Calculated properties

At the MACE-MPA-0 (machine-learned potential) level, Y3CoAl3Sn2 [P-62m] shows an elastic constant C44 of 71.71 GPa, a VRH Poisson's ratio of 0.245, a vL (polycrystal) of 5.088 km/s, a polycrystalline transverse sound velocity of 2.957 km/s and a Debye temperature from elastic constants of 351.3 K. At the LDA (VWN) level, tetragonal V₂MnCo₉ [P4/mmm] (remark: doubtful: the run may have ended in a false, metastable or unconverged electronic or spin state) shows a max. atomic spin moment ms of 0.000 Bohr magnetons.